DFT results

When Ta on Hf's site next to interstitial H in HfO2 (Pca21) (in its lowest form at each charge) is calculated with DFT-HSE06 (remark: not checked against measurements), the relaxation volume (charge 0) is -1.3 Å³, the slope of the formation energy with tensile biaxial strain in the (001) plane (charge 0) is 20 meV/% and the slope of the formation energy with tensile strain under uniaxial stress along [100] (charge 0) is 26 meV/%.
When a pair made of a lithium dopant on a zinc site and a lithium dopant on a zinc site in O1 Zn1 (in its lowest form at each charge) is calculated with DFT-HSE06 (remark: the pair may not be bound; not checked against measurements), the relaxation volume (charge -2, Fermi level at the valence band top) is -5.7 Å³, the relaxation volume (charge -2, Fermi level at the conduction band bottom) is -10.9 Å³, the slope of the formation energy with tensile biaxial strain in the (001) plane (charge -2, Fermi level at the valence band top) is 66 meV/%, the slope of the formation energy with tensile strain under uniaxial stress along [100] (charge -2, Fermi level at the valence band top, minimum over orientations) is 17 meV/% and the slope of the formation energy with tensile strain under uniaxial stress along [100] (charge -2, Fermi level at the valence band top, maximum over orientations) is 19 meV/%.
When a pair made of a zinc dopant on an aluminum site and a nitrogen dopant on an oxygen site in α-Al2O3 (R-3c) (in its lowest form at each charge) is calculated with DFT-HSE06 (remark: not checked against measurements), the relaxation volume (charge 0) is 7.8 Å³.
When a pair made of a fluorine dopant on an oxygen site and an aluminum dopant on a germanium site in α-quartz GeO2 (in its lowest form at each charge) is calculated with DFT-r2SCAN (remark: not checked against measurements), the relaxation volume (charge 0) is 3.9 Å³, the slope of the formation energy with tensile biaxial strain in the (001) plane (charge 0) is -16 meV/%, the slope of the formation energy with tensile strain under uniaxial stress along [100] (charge 0, minimum over orientations) is -19 meV/% and the slope of the formation energy with tensile strain under uniaxial stress along [100] (charge 0, maximum over orientations) is 4 meV/%.
We ran DFT-r2SCAN on a pair made of a hafnium dopant on an aluminum site and a calcium dopant on an aluminum site in Al1 N1 (in its lowest form at each charge) (remark: not checked against measurements) and found that its relaxation volume (charge 0) is 19.9 Å³, its slope of the formation energy with tensile biaxial strain in the (001) plane (charge 0) is -499 meV/% and its slope of the formation energy with tensile strain under uniaxial stress along [100] (charge 0) is -178 meV/%.
We ran DD-r2SCAN on a pair made of a lithium interstitial and platinum on a lattice site in Si (in its lowest form at each charge) (remark: the spin is unsure) and found that its relaxation volume (charge 0) is 4.3 Å³, its slope of the formation energy with tensile biaxial strain in the (001) plane (charge 0, minimum over orientations) is -138 meV/%, its slope of the formation energy with tensile biaxial strain in the (001) plane (charge 0, maximum over orientations) is 18 meV/%, its slope of the formation energy with tensile strain under uniaxial stress along [110] (charge 0, minimum over orientations) is -107 meV/% and its slope of the formation energy with tensile strain under uniaxial stress along [110] (charge 0, maximum over orientations) is 19 meV/%.
We ran DFT-r2SCAN on a pair made of a hydrogen interstitial and a sulfur dopant on a phosphorus site in Ga1 P1 (in its lowest form at each charge) (remark: the pair may not be bound; not checked against measurements) and found that its relaxation volume (charge +2, Fermi level at the valence band top) is 15.1 Å³, its relaxation volume (charge +2, Fermi level at the conduction band bottom) is 8.9 Å³, its slope of the formation energy with tensile biaxial strain in the (001) plane (charge +2, Fermi level at the valence band top, minimum over orientations) is -95 meV/%, its slope of the formation energy with tensile biaxial strain in the (001) plane (charge +2, Fermi level at the valence band top, maximum over orientations) is -95 meV/%, its slope of the formation energy with tensile strain under uniaxial stress along [110] (charge +2, Fermi level at the valence band top, minimum over orientations) is -64 meV/% and its slope of the formation energy with tensile strain under uniaxial stress along [110] (charge +2, Fermi level at the valence band top, maximum over orientations) is -29 meV/%.
When a pair made of a titanium dopant on a gallium site and a calcium dopant on a gallium site in beta-Ga2O3 (C2/m) (in its lowest form at each charge) is calculated with DD-r2SCAN (remark: not checked against measurements), the relaxation volume (charge +1, Fermi level at the valence band top) is 14.4 Å³ and the relaxation volume (charge +1, Fermi level at the conduction band bottom) is 21.6 Å³.
We ran DFT-HSE06 on a silver dopant on a gallium site in CuAu-type InGaAs2 (an ordered alloy, in its lowest form at each charge) (remark: not checked against measurements) and found that its relaxation volume (charge -2, Fermi level at the valence band top) is 7.9 Å³, its relaxation volume (charge -2, Fermi level at the conduction band bottom) is -25.4 Å³, its slope of the formation energy with tensile biaxial strain in the (001) plane (charge -2, Fermi level at the valence band top) is 17 meV/% and its slope of the formation energy with tensile strain under uniaxial stress along [100] of the tetragonal cell (charge -2, Fermi level at the valence band top) is 8 meV/%.
When a pair made of a manganese dopant on a gallium site and a calcium dopant on a gallium site in Ga1 N1 (in its lowest form at each charge) is calculated with DFT-r2SCAN (remark: not checked against measurements), the relaxation volume (charge -1, Fermi level at the valence band top) is 11.9 Å³, the relaxation volume (charge -1, Fermi level at the conduction band bottom) is 6.2 Å³, the slope of the formation energy with tensile biaxial strain in the (001) plane (charge -1, Fermi level at the valence band top) is -264 meV/%, the slope of the formation energy with tensile strain under uniaxial stress along [100] (charge -1, Fermi level at the valence band top, minimum over orientations) is -101 meV/% and the slope of the formation energy with tensile strain under uniaxial stress along [100] (charge -1, Fermi level at the valence band top, maximum over orientations) is -83 meV/%.
We ran DD-r2SCAN on a pair made of a tantalum dopant on a zirconium site and a scandium dopant on a zirconium site in monoclinic ZrO2 (in its lowest form at each charge) (remark: not checked against measurements) and found that its relaxation volume (charge 0) is -4.5 Å³, its slope of the formation energy with tensile biaxial strain in the (001) plane (charge 0) is 97 meV/% and its slope of the formation energy with tensile strain under uniaxial stress along [100] (charge 0) is 24 meV/%.
We ran DFT-r2SCAN on a silver dopant on an indium site in In1 P1 (in its lowest form at each charge) and found that its relaxation volume (charge -1, Fermi level at the valence band top) is -6.1 Å³, its relaxation volume (charge -1, Fermi level at the conduction band bottom) is -19.8 Å³, its slope of the formation energy with tensile biaxial strain in the (001) plane (charge -1, Fermi level at the valence band top) is 24 meV/%, its slope of the formation energy with tensile strain under uniaxial stress along [110] (charge -1, Fermi level at the valence band top, minimum over orientations) is 12 meV/% and its slope of the formation energy with tensile strain under uniaxial stress along [110] (charge -1, Fermi level at the valence band top, maximum over orientations) is 12 meV/%.
We ran DFT-r2SCAN on a pair made of a phosphorus dopant on a carbon site and a nitrogen dopant on a carbon site in 4H-SiC (in its lowest form at each charge) (remark: not checked against measurements) and found that its relaxation volume (charge +1, Fermi level at the valence band top) is 9.8 Å³, its relaxation volume (charge +1, Fermi level at the conduction band bottom) is 10.2 Å³, its slope of the formation energy with tensile biaxial strain in the (001) plane (charge +1, Fermi level at the valence band top) is -283 meV/%, its slope of the formation energy with tensile strain under uniaxial stress along [100] (charge +1, Fermi level at the valence band top, minimum over orientations) is -123 meV/% and its slope of the formation energy with tensile strain under uniaxial stress along [100] (charge +1, Fermi level at the valence band top, maximum over orientations) is -94 meV/%.
When a sulfur interstitial in anatase TiO2 (in the lowest form on its migration path) is calculated with DFT-r2SCAN (remark: not checked against measurements), the relaxation volume (charge +2, Fermi level at the valence band top) is 13.5 Å³ and the relaxation volume (charge +2, Fermi level at the conduction band bottom) is 12.4 Å³.
We ran DFT-HSE06 on a sulfur-vacancy complex in C (Fd-3m) (in its lowest form at each charge) and found that its relaxation volume (charge -1, Fermi level at the valence band top) is 2.7 Å³, its relaxation volume (charge -1, Fermi level at the conduction band bottom) is 1.8 Å³, its slope of the formation energy with tensile biaxial strain in the (001) plane (charge -1, Fermi level at the valence band top) is -138 meV/%, its slope of the formation energy with tensile strain under uniaxial stress along [110] (charge -1, Fermi level at the valence band top, minimum over orientations) is -195 meV/% and its slope of the formation energy with tensile strain under uniaxial stress along [110] (charge -1, Fermi level at the valence band top, maximum over orientations) is 58 meV/%.
We ran DFT-HSE06 on a pair made of a hydrogen interstitial and a scandium dopant on a hafnium site in Hf1 O4 Zr1 (Pc) (an ordered alloy, in its lowest form at each charge) (remark: not checked against measurements) and found that its relaxation volume (charge +1, Fermi level at the valence band top) is 2.2 Å³ and its relaxation volume (charge +1, Fermi level at the conduction band bottom) is 4.0 Å³.